CCSD(T)//PBE0-D3(BJ) predicts that the gas-phase reaction Sc(OMe)3 + NH3 → Sc(NH2)(OMe)2 + MeOH (remark: not checked against measurements; the saddle lies below the separated products; the reactants first form a complex; the barrier from the reactants' complex may be much higher) has a Δ‡H (one step, 298 K, from separated reactants) of -30.9 kJ mol⁻¹.
CCSD(T)//PBE0-D3(BJ) gives the gas-phase reaction ZnMeEt → ZnHMe + C2H4 (remark: not checked against measurements) a one-step enthalpic barrier at 298 K of 192.0 kJ mol⁻¹.
ωB97M(2)//PBE0-D3(BJ) gives the gas-phase reaction Ge2H6 + NH3 → GeH2(GeH3)(NH2) + H2 (remark: not checked against measurements; the barrier from the reactants' complex may be much higher) a Δ‡H (one step, 298 K, from separated reactants) of 205.9 kJ mol⁻¹.
ωB97M-V//ωB97X-D3(BJ) gives the reaction Ta(N(CH$_3$)$_2$)5(g) + SiH$_4$(g) → Ta(N(CH$_3$)$_2$)4(SiH$_3$)(g) + HN(CH$_3$)$_2$(g) (remark: not checked against measurements) a ΔH‡(298 K) relative to separated reactants on the singlet surface of 125.3 kJ mol⁻¹.
PW6B95-D3(BJ)//ωB97X-D3(BJ) predicts that the gas-phase reaction Hf(CH3O)(MeCp)2(CH3) + HOSiH2OSiH2OH → Hf(OSiH2OSiH2OH)(MeCp)2(CH3) + CH3OH (second reactant: a molecular model of a pair of neighbouring silanols; surface modeled: silica) (remark: not checked against measurements; a proton relay through the neighboring OH wasn't searched, and can be far lower) has a ΔH‡(298 K) relative to separated reactants on the singlet surface of -28.3 kJ mol⁻¹.
ωB97M-V//ωB97X-D3(BJ) predicts that the gas-phase abstraction Al(CH3CH(CH3)O)(CH3)2 + OH → Al(CH3CH(CH2)O)(CH3)2 + H2O (remark: this method missed its lab check on activation energies; the saddle lies below the separated products) has an activation enthalpy at 298 K relative to the separated reactants on the doublet surface of -72.9 kJ mol⁻¹.
r²SCAN-D4//PBE0-D3(BJ) predicts that the gas-phase reaction SeH(NiPr2) → SeH(NHiPr) + propene (remark: not checked against measurements) has a one-step enthalpic barrier at 298 K of 231.6 kJ mol⁻¹.
ωB97M-V//ωB97X-D3(BJ) gives the gas-phase abstraction Sc(MeCp)3 + H → Sc(cyclo[C(CH2)CHCHCHCH])(MeCp)2 + H2 (remark: this method missed its lab check on activation energies) an activation enthalpy at 298 K relative to the separated reactants on the doublet surface of 22.5 kJ mol⁻¹.
ωB97M-V//ωB97X-D3(BJ) predicts that the gas-phase ligand exchange MoO2(acac)2 + AlH3 → MoH(O)2(acac) + AlH2(acac) (acac: acetylacetonate) (remark: not checked against measurements) has a ΔH‡(298 K) relative to separated reactants on the singlet surface of -68.4 kJ mol⁻¹.
PBE0-D3(BJ) gives the gas-phase reaction Ge(nPr)4 → GeH(nPr)3 + propene (remark: not checked against measurements) a one-step enthalpic barrier at 298 K of 347.2 kJ mol⁻¹ and a single-step entropy of activation, ΔS‡, at 298 K and 1 bar of -1 J/(mol K).
CCSD(T)//PBE0-D3(BJ) predicts that the gas-phase reaction SiH3(hmds) → SiH2 + SiMe3(NHSiMe3) (hmds: bis(trimethylsilyl)amido) (remark: not checked against measurements) has a one-step enthalpic barrier at 298 K of 294.4 kJ mol⁻¹.
ωB97M(2)//PBE0-D3(BJ) gives the gas-phase reaction Zr(MeCp)2Me(OMe) + HF → Zr(MeCp)2F(OMe) + CH4 (remark: not checked against measurements; the reactants first form a complex; the barrier from the reactants' complex may be much higher) a Δ‡H (one step, 298 K, from separated reactants) of 2.1 kJ mol⁻¹.
ωB97M-V//PBE0-D3(BJ) predicts that the gas-phase reaction MoF6 + NH3 → MoF5(NH2) + HF (remark: not checked against measurements; the barrier from the reactants' complex may be much higher) has a Δ‡H (one step, 298 K, from separated reactants) of 69.4 kJ mol⁻¹, a one-step free-energy barrier at T = 298 K and p = 1 bar, measured from the isolated reactants of 112 kJ mol⁻¹, a one-step free-energy barrier at T = 500 K and p = 1 bar, measured from the isolated reactants of 141 kJ mol⁻¹ and a one-step free-energy barrier at T = 700 K and p = 1 bar, measured from the isolated reactants of 170 kJ mol⁻¹.
r²SCAN-D4//ωB97X-D3(BJ) gives the gas-phase abstraction Ir(acac)(cod) + OH → Ir(CH3C(O)CHC(CH2)O)(cod) + H2O (acac: acetylacetonate, cod: 1,5-cyclooctadiene) (remark: the same calculation in ωB97M-V missed its lab check on activation energies; part of the path wasn't followed, so the barrier may be higher) an activation enthalpy at 298 K relative to the separated reactants on the doublet surface of -53.8 kJ mol⁻¹.
ωB97M-V//ωB97X-D3(BJ) predicts that the gas-phase abstraction Ru(chd)(CO)3 + H → Ru(cyclo[CH2CHCHCHCHCH])(CO)3 + H2 (chd: 1,3-cyclohexadiene) (remark: this method missed its lab check on activation energies) has an activation enthalpy at 298 K relative to the separated reactants on the doublet surface of 13.9 kJ mol⁻¹.
ωB97M-V//ωB97X-D3(BJ) gives the gas-phase silylation WH2Cp2 + Si2H6 → WH(SiH3)Cp2 + SiH4 (remark: not checked against measurements; a lower saddle may exist) a ΔH‡(298 K) relative to separated reactants on the singlet surface of 185.0 kJ mol⁻¹.
CCSD(T)//ωB97X-D3(BJ) (ωB97X-V for some structures) gives the reaction of WCl$_6$ with CH$_3$OH to form W(CH$_3$O)Cl$_5$ and HCl in the gas phase (remark: the same calculation in ωB97M-V missed its lab check on activation energies; part of the path wasn't followed, so the barrier may be higher; its basis overbinds saddles with such heavy atoms, so the barrier is probably too low) a ΔH‡(298 K) relative to separated reactants on the singlet surface of 62.7 kJ mol⁻¹.
r²SCAN-D4//ωB97X-D3(BJ) gives the gas-phase reaction Mo(cyclo[CH2CHCHCHCHCHCH])(CO)2 + SiH3OH → MoH(cyclo[CH2CHCHCHCHCHCH])(OSiH3)(CO)2 (second reactant: a molecular model of a lone silanol, in its smallest model; surface modeled: silica) (remark: not checked against measurements) a ΔH‡(298 K) relative to separated reactants on the singlet surface of -20.7 kJ mol⁻¹.
CCSD(T)//PBE0-D3(BJ) predicts that the gas-phase reaction Si(CH3)3(N(CH3)2) → SiH(CH3)3 + CH3NCH2 (remark: the same calculation in ωB97M-V missed its lab check on main-group barriers) has an enthalpy barrier at 298 K for one step of 342.5 kJ mol⁻¹.
ωB97M(2)//ωB97M-V gives the gas-phase reaction Ga(acac) + H2O → Ga(OH) + Hacac (acac: acetylacetonato) (remark: not checked against measurements; the saddle lies below the separated products; the barrier from the reactants' complex may be much higher) a Δ‡H (one step, 298 K, from separated reactants) of 19.3 kJ mol⁻¹.
PBE0-D3(BJ) predicts that the gas-phase reaction TaH5 + HF → TaH4F + H2 (remark: not checked against measurements; the reactants first form a complex; the barrier from the reactants' complex may be much higher) has a Δ‡H (one step, 298 K, from separated reactants) of -44.3 kJ mol⁻¹ and a ΔS$_{act}$ at 298 K, 1 bar (one step, reactants at infinite separation) of -134 J/(mol K).
ωB97M-V//PBE0-D3(BJ) predicts that the gas-phase reaction Rh(allyl)3 + NH3 → Rh(allyl)2(NH2) + propene (remark: not checked against measurements; the barrier from the reactants' complex may be much higher) has a Δ‡H (one step, 298 K, from separated reactants) of 144.5 kJ mol⁻¹, a one-step free-energy barrier at T = 298 K and p = 1 bar, measured from the isolated reactants of 187 kJ mol⁻¹, a one-step free-energy barrier at T = 500 K and p = 1 bar, measured from the isolated reactants of 217 kJ mol⁻¹ and a one-step free-energy barrier at T = 700 K and p = 1 bar, measured from the isolated reactants of 247 kJ mol⁻¹.
ωB97M(2)//PBE0-D3(BJ) gives the gas-phase reaction SiH2Me2 + NH3 → SiH2Me(NH2) + CH4 (remark: not checked against measurements; the barrier from the reactants' complex may be much higher) a Δ‡H (one step, 298 K, from separated reactants) of 212.4 kJ mol⁻¹.
PW6B95-D3(BJ)//ωB97X-D3(BJ) predicts that the gas-phase abstraction Ir(EtCp)(cod) + H → Ir(cyclo[C(CHCH3)CHCHCHCH])(cod) + H2 (cod: 1,5-cyclooctadiene) (remark: the same calculation in ωB97M-V missed its lab check on activation energies) has an activation enthalpy at 298 K relative to the separated reactants on the doublet surface of 6.6 kJ mol⁻¹.
CCSD(T)//ωB97X-D3(BJ) gives the formation of RuH(OH)(CO)$_3$ from Ru(CO)$_3$ and H$_2$O by gas-phase oxidative addition (remark: the same calculation in ωB97M-V missed its lab check on activation energies; its basis overbinds saddles with such heavy atoms, so the barrier is probably too low) a ΔH‡(298 K) relative to separated reactants on the singlet surface of -13.0 kJ mol⁻¹.
PW6B95-D3(BJ)//ωB97X-D3(BJ) predicts that the gas-phase reaction WF6 + SiCl(OSiH3)3 → WClF5 + SiF(OSiH3)3 (second reactant: a molecular model of a chloride; surface modeled: silica) (remark: not checked against measurements) has a ΔH‡(298 K) relative to separated reactants on the singlet surface of 109.3 kJ mol⁻¹.
r²SCAN-D4//PBE0-D3(BJ) gives the gas-phase reaction cod → cyclo[CH2CHCHCH2CHCHCHCH] + H2 (cod: 1,5-cyclooctadiene) (remark: the same calculation in ωB97M-V missed its lab check on main-group barriers) an enthalpy barrier at 298 K for one step of 249.1 kJ mol⁻¹.
PBE0-D3(BJ)//ωB97X-D3(BJ) predicts that the formation of WH(NH$_2$)(CO)$_5$ from W(CO)$_5$ and NH$_3$ by gas-phase oxidative addition (remark: the same calculation in ωB97M-V missed its lab check on activation energies) has a ΔH‡(298 K) relative to separated reactants on the singlet surface of 83.6 kJ mol⁻¹.
CCSD(T)//PBE0-D3(BJ) predicts that the gas-phase reaction GaH2(SH) → GaH + H2S (remark: not checked against measurements) has a one-step enthalpic barrier at 298 K of 229.7 kJ mol⁻¹.
PBE0-D3(BJ)//ωB97X-D3(BJ) predicts that the gas-phase reaction MoOF4 + SiH(NH2)3 → MoH(O)F3 + SiF(NH2)3 (second reactant: a molecular model of a hydride on nitride; surface modeled: silicon nitride) (remark: not checked against measurements; another of the model's groups binds in the highest saddle, which may lie too low) has a ΔH‡(298 K) relative to separated reactants on the singlet surface of 14.8 kJ mol⁻¹.
r²SCAN-D4//ωB97X-D3(BJ) predicts that the gas-phase oxidative addition Mo(CH2CHCH2)Cp(CO) + CH3OH → MoH(CH2CHCH2)(CH3O)Cp(CO) (remark: the same calculation in ωB97M-V missed its lab check on activation energies; part of the path wasn't followed, so the barrier may be higher) has a ΔH‡(298 K) relative to separated reactants on the singlet surface of -18.7 kJ mol⁻¹.
ωB97M-V//PBE0-D3(BJ) predicts that the gas-phase reaction PH2(hmds) → PH + SiMe3(NHSiMe3) (hmds: bis(trimethylsilyl)amido) (remark: not checked against measurements; the products need a change of spin) has a one-step enthalpic barrier at 298 K of 228.2 kJ mol⁻¹, a one-step activation free energy at 298 K and 1 bar of 227 kJ mol⁻¹, a one-step activation free energy at 500 K and 1 bar of 226 kJ mol⁻¹ and a one-step activation free energy at 700 K and 1 bar of 226 kJ mol⁻¹.